First-principles data

Within r2SCAN, monoclinic CaGeP₂O₈ (C2/m) (same cell size and shape as SrGeP₂O₈) is found to have a theoretical bandgap of 4.9 eV.